Computed values

We ran ωB97X-D3(BJ) on gaseous NbF5(OMe2)⁻ (doublet, anion of: (dimethyl ether)pentafluoroniobium) and found that its highest F Hirshfeld spin population is 0.05 and its Hirshfeld spin population on the dimethyl ether ligand is 0.03.